O vacancy that has trapped two H in amorphous In–Ga–Zn oxide of composition In:Ga:Zn = 5:1:6, averaged across sites / HSE06 (relaxed in HSE06) (remark: a learned potential made the glass; not checked against measurements; the RPA puts such levels lower in energy; some of its traps are shallow in r2SCAN, and may ionise in a larger cell) / transition level ε(2+/0) measured down from the CBM -0.77 eV / trap depth below E_C of the (+2/0) level, after any downhill migration hop in each charge state -0.72 eV
the aqueous conversion of [Cu(CH4N2O)(H2O)2]⁺ (distorted T-shaped, singlet, ligand bound by 1 carbonyl O) to [Cu(CH4N2O)(H2O)3]⁺ (tetrahedral, singlet, ligand bound by 1 amide N), balanced by liquid water; ligand, in any protonation state: urea / r2SCAN-D4/SMD//B3LYP-D4 with no outer waters (remark: not checked against measurements) / standard free energy change ΔG° at 25 °C 15.6 kJ/mol
aqueous-phase oxidation of Ga(OH)2(H2O)-PH2 (a model cluster for GaP) with Cl2 at the Ga-P bond, 3 additional explicit water molecules, 1 M etchant, stepwise oxidation / LC-ωPBE-D3(BJ)/SMD//B3LYP-D4 (remark: this method missed its lab check; rough, as its top isn't a saddle; the metal has fewer neighbors than in many solids, so may react far more easily than its film; the metal may hold too few waters; ωB97M-V's barriers on metals are below measured ones) / ΔG‡ at 25 °C (maximum rise in G from the reactants or any prior minimum) 10.7 kJ/mol / log10 of the Eyring rate constant per bond (s⁻¹) at 25 °C and 1 M etchant 10.9
single gas-phase pair of neutral Y and Bi atoms, zero of energy at infinitely separated atoms, lowest electronic state obtained / scalar-relativistic LDA (remark: not checked against measurements; lacks spin-orbit coupling, which matters here) / interatomic potential at 1.1 Å 193.6 eV / interatomic potential at 1.2 Å 130.4 eV / interatomic potential at 1.3 Å 88.87 eV / interatomic potential at 1.4 Å 60.61 eV / interatomic potential at 1.5 Å 41.15 eV / interatomic potential at 1.6 Å 27.56 eV
low-density a-InGaZnO4 (ρ = 5.53 g/cm³), O atom (bonded to 3 In and 1 Zn; 3.28 Å from the defect) at interstitial H (charge +1; as a hydroxyl; nearest metals Zn at 2.5 Å, In at 2.6 Å, In at 2.6 Å, In at 2.7 Å and Ga at 2.9 Å) / DFT (r2SCAN) (remark: not checked against measurements; a learned potential made the glass; without the cell's charged background, about 0.2 eV higher per unit of positive charge; with the core hole its sign may differ) / initial-state oxygen 1s core-electron binding energy minus its mean value in the film without defects 0.25 eV / defect-induced initial-state shift in the O 1s binding energy of the same atom 0.07 eV
elementary step CCCHCHC(C)CC* + * → CHCHCC* + CCCC* on Ru(10-15) / r2SCAN+rVV10//rev-vdW-DF2 (remark: not checked against measurements) / energy of reaction with all species adsorbed separately 0.12 eV
monoclinic zirconium(IV) oxide, Sn_Zr center, most stable geometry for each charge state / DFT (r2SCAN) (remark: not checked against measurements) / relaxation volume of the defect with charge 0 -0.2 Å³ / biaxial strain coefficient of the formation energy, (001) plane, tensile strain positive, charge state q = 0 37 meV/% / dE_f/dε (uniaxial stress ∥ [100], tensile ε > 0, q = 0) 2 meV/%
free-standing GeO2(101) thin film (rutile, P42/mnm, 6 cation layers), 2×1 lateral supercell (A = 46 Å²), top and bottom surfaces each carrying 1 NH3 / r2SCAN+rVV10 (remark: the same calculation in HSE06 missed its lab check; sensitive to the arrangement of H; the k-mesh can miss a band edge) / depth of the bulk valence band maximum below the average of the two surface vacuum levels 6.08 eV
beta-Ga2O3 (C2/m), As on O's site, on the O site with 3 Ga neighbours at a mean 1.87 Å, net spin 0 μB at charge +1 and 1 μB at charge 0, in a metastable form at charge 0 / hybrid DFT (HSE06) (remark: one charge is never the lowest (negative U); the host also self-traps holes; such values missed their lab check) / spectral width of the emission at T = 0 K (h⁺ capture, initial q = 0) 0.53 eV
reaction NiCp(NO)(g) + 2 SiH3CH3(g) → NiSi2(s) + CpH(g) + 3/2 H2(g) + NO(g) + 2 CH4(g) / rev-vdW-DF2 (remark: this method missed its lab check, putting depositions too far uphill) / reaction energy (electronic) -0.90 eV / Δ_rG at 200 °C, p_i = 1 bar for every gas -2.19 eV / Δ_rG at 300 °C, p_i = 1 bar for every gas -2.47 eV / Δ_rG at 400 °C, p_i = 1 bar for every gas -2.74 eV
clean Si(001)-2×1, band of the umbrella of CH3 bonded to Si (one mode per cell) at the reacting site after the step SiH3CH3(g) → SiH2CH3* + H* (at neighbouring atoms of two dimers in one row (bare Si and bare Ge)), 2.4 nm² cell / r2SCAN+rVV10 (remark: not checked against measurements; this method's intensities are noisy on Si and Ge, and weak ones by twofold or more; the product may have lower forms) / IR intensity per cell with the field normal to the surface 3.8 km/mol
bare (100)-oriented germanium surface with asymmetric dimers in a primitive (2×2) pattern, surface Ge atom (bonded to 3 Ge, and to Mo of the adsorbate; 0.5 Å below the adsorbate-free surface's top heavy atom) beside intact adsorbed MoO2Cl2, surface coverage 0.78 nm⁻² / PBEsol ΔSCF on r2SCAN+rVV10 geometries (remark: its lab check passed, but had no case like this; a 3p hole stands in for the 3d one) / E_B(Ge 3d5/2) (adsorbate-free surface E_vac = 0, calibrated to one experimental line) 33.67 eV / Ge 3d5/2 binding energy shift relative to the substrate peak -0.15 eV
Cu interstitial in a-Ti38B25N37, initially placed in the largest voids and relaxed, averaged over sites / DFT (r2SCAN) (remark: a learned potential made the glass) / q_Bader(Cu) at the energy minimum 0.32 e / volume assigned to copper at rest by Bader partitioning of the charge density 11.6 Å³ / magnetic moment of Cu at its equilibrium site 0.0 Bohr magnetons / equilibrium distance between Cu and the closest atom 1.96 Å
wurtzite AlN doped with 16.7% Dy on the cation sites, zero external stress, random alloy modelled by one Al40Dy8N48 SQS, no domain walls / DFT (PBEsol) (remark: the same calculation in r2SCAN+rVV10 missed its lab check) / piezoelectric modulus d33 10.6 pm/V / piezoelectric modulus d31 -4.6 pm/V / piezoelectric modulus d15 -4.5 pm/V / clamped-film piezoelectric coefficient d33,f along c 6.68 pm/V
MoOCl4(ads) → MoOCl3(ads) + Cl(ads) on Mo(110) at a CH3 precoverage of 7.1 nm⁻², 1.12 nm² surface supercell / rev-vdW-DF2 (remark: this method missed its lab check on clean surfaces' barriers; the barrier may be too high, as the path starts above the reactants' lowest state; the layer rearranges into a higher form than its reference, and a lower one may exist; the clean surface's value is doubtful) / TS energy shift, covered minus clean surface, gas-referenced 3.83 eV
amorphous Si3N4 with 4.3×10¹⁴ cm⁻² NH2 and 4.3×10¹⁴ cm⁻² NH, tricarbonyl(trimethylenemethane)ruthenium adsorbed on a full inhibitor layer of benzoic acid (bound by PhCOOH + NH2* → C7H5O2* + NH3; 4.3 per nm²), 1.16 nm² supercell, gas pressure 10 Pa / transition-state theory on r2SCAN+rVV10 (remark: not checked against measurements; one patch of a glass that a learned potential made; the slab has a lower form; with estimated vibrations) / log10 of the equilibrium fractional coverage of the molecular (non-dissociated) precursor state at 250 °C, ignoring its reactions -9.8
clean Cu(111) surface, Ta atom (bonded to 5 F, and to Cu of the surface) of intact adsorbed TaF5, surface coverage 1.14 nm⁻² / r2SCAN+rVV10 / shortest Ta–F bond length 1.84 Å / length of the longest tantalum–fluorine bond 1.91 Å / distance from adsorbate Ta to the bonded surface Cu atom 2.95 Å / height h above the top non-H atom of the adsorbate-free slab 2.8 Å
thermal ALD of NbSi2 on Si-terminated NbSi2(10-12) from Nb(N(CH3)2)5, then SiH2Cl2, doses: 10 Pa for 2 s then 100 Pa for 10 s, with 5 s purges / a mean-field microkinetic model on rev-vdW-DF2 (worse than guessing on published processes) (remark: this model missed its lab check; growth from the precursor alone may be false; the model has no sink for the precursor's carbon, so any that stays limits growth; some by-products' volatility is assumed; whether it grows is reversed if a metal atom can join or leave the film with one halogen; saturation is unsure, as dense layers rebuild the surface; self-limited growth) / net areal density of Nb atoms added per cycle at 400 °C 0.58 atoms/nm² / net areal density of Si atoms added per cycle at 400 °C 1.2 atoms/nm²
antiparallel bilayer of GaS in AbbA CbbC stacking, stacking sequence read from the bottom up, capital letters denote anions / HSE06-D3(BJ) on r2SCAN+rVV10 geometries (remark: not checked against measurements; sensitive to the layer spacing, which this method didn't relax) / energy relative to AbbA BaaB stacking 0.15 meV per unit cell
amorphous Ta2O5 with 4.7 OH/nm², reaction [C4H9O3P]H* + Ru(EtCp)2 → [C4H9O3P]Ru(EtCp)* + EtCpH (Ru(EtCp)2 = bis(ethylcyclopentadienyl)ruthenium) at a full inhibitor layer of butylphosphonic acid (bound by BuPO3H2 + OH* → PC4H10O3* + H2O; 4.7 per nm²), less one molecule per cell,, 1.27 nm² supercell, gas pressure 10 Pa / transition-state theory on r2SCAN+rVV10 (remark: not checked against measurements; from a constrained structure, not a true saddle; one patch of a glass that a learned potential made; the reference layer relaxed to a lower form; the separated products may be too high; the slab has a lower form; with estimated vibrations) / log10 of the net rate per site in s⁻¹ at 150 °C, ignoring competing reactions -17.2 / log10 of the net rate per site in s⁻¹ at 250 °C, ignoring competing reactions -13.1 / log10 of the net rate per site in s⁻¹ at 350 °C, ignoring competing reactions -10.3
gaseous Mn(C5Me5)2 / ωB97M(2)//PBE0-D3(BJ) / energy of the sextet relative to the doublet 173.7 kJ/mol
amorphous InGaO_x (In/Ga = 1/1), O atom (bonded to 2 In and 1 Ga; 3.41 Å from the defect) at interstitial H (charge -1; as a hydroxyl; nearest metals Ga at 2.3 Å, In at 2.5 Å, In at 2.8 Å, In at 3.1 Å and In at 3.4 Å) / DFT (r2SCAN) (remark: not checked against measurements; a learned potential made the glass; metals trap two of the electrons, and in HSE06 such forms are almost never as stable as charge +1; includes a lasting rearrangement of the glass; without the cell's charged background, about 0.2 eV higher per unit of positive charge; with the core hole its sign may differ) / initial-state oxygen 1s core-electron binding energy minus its mean value in the film without defects -0.38 eV / defect-induced initial-state shift in the O 1s binding energy of the same atom -0.14 eV
aluminium nitride, (Ge_Al–v_N) defect complex, charge 0, atom: Al with 3 N at 1.89 to 1.91 Å, 1.8 Å from the defect / r2SCAN ΔSCF (remark: such values missed their lab check, which had only other elements) / Al 2p core-level shift relative to the perfect crystal -0.18 eV / initial-state Al 2p binding-energy shift with respect to the pristine crystal 0.41 eV / ΔE_B(Al 2p) due to final-state effects (vs. the pristine host) -0.59 eV
clean Si(001)-2x1, reaction GeH4(g) → GeH3* + H* (dissociative adsorption) at neighbouring atoms of two dimers in one row (bare Ge and bare Ge), surface cell area 2.36 nm² / transition-state theory on r2SCAN+rVV10 (remark: this method missed its lab check on barriers; a state with two lone dangling bonds may have a lower, spin-polarized form) / log10 of the surface reaction rate constant in s⁻¹, starting from the adsorbed state, at 800 °C 9.4 / log10 of the surface reaction rate constant in s⁻¹, starting from the adsorbed state, at 1000 °C 9.8